Simulation summary

CsMoO₃(IO₃) (Pna2₁) by DFT (r2SCAN) → square of the largest thickness-shear coupling factor k 19.8 %, maximum clamped-film piezoelectric constant e_31,f 0.52 C m⁻², maximum harvesting FOM (e_31,f)²/(ε_0ε_r) 1.1 GPa